SrZrP2 (space group R-3m)
functional: r2SCAN
ρ: 4.33 g/cc
formation energy with respect to competing phases: -28 meV per atom
cohesion energy: 5.00 eV per atom
electronic density of states at the Fermi level N(E_F): 0.10 per eV per atom